First-principles data

boron nitride (110) (F-43m) grown on strontium oxide (100) (Fm-3m), coincidence cell 2 / r2SCAN+rVV10 with HSE06 band edges / valence offset (film less substrate) 1.22 eV / conduction offset (film less substrate) 2.24 eV
KHgF$_3$(110) (Pm-3m) grown on gallium arsenide (110) (F-43m) / r2SCAN+rVV10 with HSE06 band edges / valence offset (film less substrate) -2.02 eV / conduction offset (film less substrate) -1.16 eV
nickel oxide (100) (Fm-3m) grown on InGaP$_2$(001) (P-4m2) [zincblende (100)] / r2SCAN+rVV10 with HSE06 band edges / valence offset (film less substrate) -1.31 eV / conduction offset (film less substrate) 1.54 eV
Pnma NdRhO3(100) on Pnma GdAlO3(001) / r2SCAN+rVV10 with HSE06 band edges (remark: 4f levels left out) / valence offset (film less substrate) 1.30 eV / conduction offset (film less substrate) -3.28 eV
BaCu$_2$Se$_2$(001) (Pnma) grown on alumina(11-23) (R-3c), coincidence cell 2 / r2SCAN+rVV10 with HSE06 band edges / valence offset (film less substrate) 3.21 eV / conduction offset (film less substrate) -3.30 eV
Ia-3 Mg3P2(100) on I4/mmm BaO2(001) / r2SCAN+rVV10 with HSE06 band edges / valence offset (film less substrate) 1.63 eV / conduction offset (film less substrate) 0.00229 eV
ScPtSb(110) (F-43m) grown on zirconia(100) (P4$_2$/nmc) / r2SCAN+rVV10 with HSE06 band edges / valence offset (film less substrate) 3.90 eV / conduction offset (film less substrate) -1.01 eV
beryllium selenide (100) (F-43m) grown on Ca$_4$P$_2$O(001) (I4/mmm) / r2SCAN+rVV10 with HSE06 band edges / valence offset (film less substrate) -0.160 eV / conduction offset (film less substrate) 1.14 eV